Crystal, Symmetry, Case, Method, Result
H4FeO2Br2, C2/m, -, PBEsol, largest single-site spin moment (m_max) 3.366 μB
Y3MnAu5, R-3, "Ga_Au center (8-fold site), 1-in-20 replacement", optPBE-vdW, electronic density of states near the Fermi level (within about 0.4 eV) 0.630 states/eV per atom; spin polarisation of the electronic states near the Fermi level -12.45 %; net spin magnetization integrated over the cell 15.5 μB; largest single-site spin moment (m_max) 3.806 μB
VP4 (vanadium tetraphosphide), -, "slab cut parallel to the (001) plane, approx. thickness 8 Å, Sb instead of the outermost P", r2SCAN, electronic density of states near the Fermi level (within about 0.2 eV) 0.371 states/eV per atom
WP2, C2/m, -, r²SCAN+rVV10, electronic density of states near the Fermi level (within about 0.4 eV) 0.293 states/eV per atom
Nb2Te3(100) surface, C2/m, 6.2 Å thick layer, optB88-vdW, workfunction 4.65 eV
IrPdSi2(010) surface, Pmc2_1, 12.1 Å thick layer, PET-MAD-S 1.6 (machine-learned potential), surface energy γ 2.13 J/m²
NbNi2Al5, I4/mmm, -, PBEsol, incompressibility 146 GPa
Cd4ZnSTe4, Imm2, -, vdW-DF, me* 0.08 mₑ